{"formula": "BaGe₇As₆P₆", "sg": "#2", "xc": "DFT-r2SCAN", "average volume per atom [A^3/atom]": 23}
{"formula": "Zn12Sb5As3O24", "sg": "P1", "xc": "DFT-PBEsol", "average volume per atom [A^3/atom]": 16}